First-principles data

compound & symmetry & case & functional & result \\
\hline
W2MoS4Se2 & P3m1, #156 & uniaxial strain ε = +1% along [0001] & PBE+D3(BJ) & mean transverse normal strain -0.052 % \\
Cs2Y2S3O & Pm, #6 & - & MACE-MPA-0 (machine-learned potential) & B_0 38 GPa \\
erbium disilicide (ErSi2) & P6/mmm, #191 & - & r²SCAN & highest spin magnetic moment among all atomic sites 2.727 μ_B \\
HfSi7C8 & R3m, #160 & - & r²SCAN & density 4.448 g cm⁻³; mean nearest-neighbour distance 1.902 Å; lattice parameter a 3.133 Å; c-axis length 62.09 Å; mean distance d_avg of the 4 nearest atoms from the Hf site 2.092 Å \\
lanthanum yttrium oxide (LaYO3) & P3m1, #156 & - & PBE & B_0 121 GPa \\
FePt4Ni3 & P4mm, #99 & - & EAM (force field) & elastic stiffness coefficient c44 93.00 GPa; ν (Hill average) 0.375; speed of sound (longitudinal, polycrystalline) 4.201 km s⁻¹; transverse elastic wave velocity in the polycrystal 1.878 km s⁻¹; Θ_D (elastic) 270.6 K \\
cobalt(II) fluoride (CoF2) & - & 2D sheet & PBE & valence band maximum below the vacuum level 6.0 eV \\
ordered NiGe0.5Si0.5 & Pmc21, #26 & under biaxial strain of +1% in the (010) plane, other dimensions fixed & PBEsol & density of states within about 0.2 eV of the Fermi energy 0.277 states/eV per atom; strain energy per atom 3.286 meV per atom; average in-plane stress (tensile positive) 4.107 GPa \\
κ-Fe3AlC & Pm-3m & +1.5% uniaxial strain along [001], other dimensions held & PBEsol & density of states within about 0.2 eV of the Fermi energy 0.971 states/eV per atom; spin polarisation near the Fermi level -55.85 %; highest spin magnetic moment among all atomic sites 1.080 μ_B; strain energy per atom 3.147 meV per atom; axial stress under uniaxial loading (tensile positive) 6.863 GPa \\
GaC6 & P6/mmm, #191 & - & PBE & average volume per atom 14 Å^3/atom \\
Ce3Ga & Pm-3m, #221 & - & LDA & density 9.089 g cm⁻³; mean nearest-neighbour distance 3.163 Å; lattice parameter a 4.474 Å; mean distance d_avg of the 12 nearest atoms from the Ga site 3.163 Å \\
Cd3SSeTe & P3m1, #156 & - & PBE & elastic stiffness coefficient c44 12.47 GPa; ν (Hill average) 0.351; speed of sound (longitudinal, polycrystalline) 3.445 km s⁻¹; transverse elastic wave velocity in the polycrystal 1.650 km s⁻¹; Θ_D (elastic) 176.7 K \\